Computed values

Task: estimate the ωB97X-D3(BJ) result for gaseous ZrS2⁺ (doublet, cation of: zirconium disulfide).
Answer: net Hirshfeld charge on the Zr atom 1.08 e, net charge on each S atom from Hirshfeld population analysis -0.04 e, Hirshfeld spin population on the Zr atom -0.10 and Hirshfeld spin on each S 0.55

Task: estimate the r2SCAN result for O at the coincidence-site interface formed by joining Rh(111) to Ti(0001) (most stable site, one solute atom per 1.00 nm², matched at 16:13 surface cells, rotated by 13.9°, Ti strained by 1.6% and 1.6%) (remark: an idealized interface, with no sites tried inside the Ti; a lower structure may exist).
Answer: smallest O-Ti spacing around the O solute 1.91 Å and Voronoi volume of the O solute 10.8 Å³

Q: What does HSE06 on r2SCAN geometries give for an O atom (bonded to 2 In and 1 Ga at 1.84 to 2.04 Å) in amorphous InGaZnO4 (cooled at 3 K/ps) (defect-free, quenched sample 1) (remark: such values missed their lab check; a learned potential made the glass)?
A: The ¹⁷O quadrupole coupling C_Q (eQV_zz/h) is 5.48 MHz.

Q: What does HSE06 give for an Al atom (bonded to 3 O at 1.75 to 1.77 Å and 1 F at 1.83 Å; bonded to the added F; 0.5 Å into the amorphous Al2O3 from the interface) at an O vacancy with added F (charge +1; 0.9 Å into the amorphous Al2O3 from the interface) in a stack of a-Al2O3/β-Ga2O3(-201) (remark: one small model of the interface; the glass has partly ordered)?
A: The Al IAO charge (ground state) is 1.39 e.

Q: What does LC-ωPBE-D3(BJ)/SMD//B3LYP-D4 give for Si-O cleavage by aqueous HF/HCl in a Si(OH)3-OSiH3 cluster representing SiO2 (3 further explicit waters, etchant at 1 mol/L, its parts already together, associative path) (remark: this method missed its lab check)?
A: The activation free energy at 25 °C (largest rise from the reactants or any earlier minimum) is 61.8 kJ mol⁻¹ and the common logarithm of the transition-state theory (TST) rate per bond per second with 1 molar pre-associated etchant at 25 °C is 2.0.

Task: estimate the r2SCAN+rVV10 result for the reaction Ru(PhEt)(Et-chd) → Ru(PhEt)* + Et-chd* (Ru(PhEt)(Et-chd) = (1-ethyl-1,4-cyclohexadiene)(ethylbenzene)ruthenium) at a full inhibitor layer of butanal (bound by butanal → C4H7O* + ½ H2; 3.8 per nm²), less one molecule per cell, on bare Ru(0001) surface (1.57 nm² cell) (remark: not checked against measurements; a spectator ligand has slipped on or left its metal; the inhibitors move aside, over an unknown barrier).
Answer: final-state energy with products adsorbed, relative to reactants at infinite separation -1.25 eV

Task: estimate the scalar-relativistic r2SCAN result for an isolated pair of neutral Ag atoms (lowest electronic state found, the interaction energy over the bare nuclei's repulsion) (remark: not checked against measurements).
Answer: screening function at an interatomic distance of 0.35 Å 0.0947, screening function at an interatomic distance of 0.4 Å 0.0744, screening function at an interatomic distance of 0.45 Å 0.0602, screening function at an interatomic distance of 0.5 Å 0.0496, screening function at an interatomic distance of 0.6 Å 0.0340 and screening function at an interatomic distance of 0.7 Å 0.0226

Q: What does PBE0-D3(BJ)//ωB97X-D3(BJ) give for the homogeneous gas-phase silylation step TiF4 + Si2H6 → Ti(SiH3)F3 + SiH3F (remark: not checked against measurements)?
A: The reaction enthalpy ΔH_r (298 K) is 74.5 kJ mol⁻¹.

Task: estimate the r2SCAN ΔSCF on r2SCAN+rVV10 geometries result for a surface Ti atom (bonded to 5 O, and to Cl of the adsorbate; 0.7 Å below the adsorbate-free surface's top heavy atom; one of 2 alike) beside reacted MoOCl4 (split into Cl3MoO (on O and Ti) and Cl (on Ti)) on bare anatase TiO2(101) (coverage 0.86 per nm²) (remark: its lab check passed, but had no case like this; other products may be lower; less sure for a transition metal in a compound).
Answer: Ti 2p3/2 chemical shift referenced to the substrate's own Ti 2p3/2 line -0.18 eV, initial-state Ti 2p3/2 chemical shift referenced to the substrate signal -0.29 eV and final-state term of ΔE_B(Ti 2p3/2) relative to the substrate peak 0.11 eV

Q: What does r2SCAN + harmonic transition-state theory give for a normal Si-O bond near the amorphous SiO2/amorphous InGaZnO4 interface (model 2) (2.1 Å into the amorphous SiO2 from interface 1, total charge 0, reaction: Si-O + HCl → Si-Cl + H-O) (remark: one path at one site in one model; may include a change elsewhere in the stack; only H's modes are counted, with one too many at the saddle; no tunnelling; not checked against measurements)?
A: The forward H/D kinetic isotope effect at 125 °C is 0.7, the forward H/D kinetic isotope effect at 400 °C is 0.9, the ratio of reverse rate constants for H and D, k_r(H)/k_r(D), at 125 °C is 1.3 and the ratio of reverse rate constants for H and D, k_r(H)/k_r(D), at 400 °C is 1.2.

Task: estimate the r2SCAN+rVV10 on rescaled rev-vdW-DF2 geometries result for Ag_Si in PtSi(011) (Si termination, depth 5.1 Å) (axes b < a < c) (remark: the same calculation in rev-vdW-DF2 missed its lab check on pure metals).
Answer: substitutional formation energy E_form (Ag supplied by solid silver, Si removed to solid silicon) 1.20 eV

Task: estimate the r2SCAN result for a Ga atom (bonded to 4 O; 3.55 Å from the defect) at an O vacancy (charge +2; the missing O was bonded to 1 In and 2 Ga; nearest metals Ga at 1.7 Å, Ga at 2.1 Å, In at 2.8 Å, Zn at 3.0 Å and Ga at 3.4 Å) in amorphous In-Ga-Zn-O (In:Ga:Zn = 1:4:1) (remark: not checked against measurements; a learned potential made the glass; without the cell's charged background, about 0.2 eV higher per unit of positive charge; with the core hole its sign may differ).
Answer: initial-state contribution to the Ga 1s binding energy shift from the average over Ga atoms in the defect-free film 0.10 eV and Ga 1s binding energy shift in the initial-state approximation, relative to the same atom without the defect -0.27 eV